Calculations on orthorhombic Bi5O7I with r2SCAN shifted to the HSE06 gap with spin–orbit coupling yield a refractive index at long wavelengths of 2.38, an electronic permittivity of 5.68, a refractive index at 589 nm of 2.52, a birefringence at long wavelengths of 0.050, a birefringence at 589 nm of 0.071 and a Abbe number of 13.
Calculations on CrBi3Se6 in P2_1/m, #11 with r2SCAN+rVV10 shifted to the HSE06 gap yield a refractive index at long wavelengths of 3.70, an electronic permittivity of 13.7, a refractive index at 589 nm of 4.47, a birefringence at long wavelengths of 0.269, a birefringence at 589 nm of 0.377 and an onset of direct absorption at 1 per μm of 1.30 eV.
With r2SCAN+rVV10 shifted to the HSE06 gap, we obtain for C9H8Cl3NO2 in P-1, #2 a refractive index at long wavelengths of 1.77, an electronic permittivity of 3.15, a refractive index at 589 nm of 1.82, a birefringence at long wavelengths of 0.341, a birefringence at 589 nm of 0.393 and a Abbe number of 23.
Calculations on KBaVS4 in P21/m with r2SCAN+rVV10 shifted to the HSE06 gap yield a refractive index at long wavelengths of 2.31, an electronic permittivity of 5.36, a refractive index at 589 nm of 2.55, a birefringence at long wavelengths of 0.104, a birefringence at 589 nm of 0.177 and an onset of direct absorption at 1 per μm of 2.70 eV.
Calculations on C12H12N4O2S in P-1 with r2SCAN+rVV10 shifted to the HSE06 gap yield a refractive index at long wavelengths of 1.94, an electronic permittivity of 3.76, a refractive index at 589 nm of 2.07, a birefringence at long wavelengths of 0.601, a birefringence at 589 nm of 0.764 and a Abbe number of 7.5.
Calculations on C14H8AgN5 in C2/c, #15 with r2SCAN+rVV10 shifted to the HSE06 gap yield a refractive index at long wavelengths of 1.89, an electronic permittivity of 3.56, a refractive index at 589 nm of 1.96, a birefringence at long wavelengths of 0.425, a birefringence at 589 nm of 0.473 and a Abbe number of 12.
Calculations on MnFeTiP3O12 in R3c, #161 with r2SCAN+U shifted to the HSE06 gap yield a refractive index at long wavelengths of 1.81, an electronic permittivity of 3.27, a refractive index at 589 nm of 1.86, a birefringence at long wavelengths of 0.021, a birefringence at 589 nm of 0.019 and a Abbe number of 21.
Calculations on Gd2SiO5 in C2/c, #15 with r2SCAN shifted to the HSE06 gap yield a refractive index at long wavelengths of 1.81, an electronic permittivity of 3.29, a refractive index at 589 nm of 1.84, a birefringence at long wavelengths of 0.026, a birefringence at 589 nm of 0.028 and a Abbe number of 55. Experiment gives Gd2SiO5 (P21/c) a refractive index of 1.85.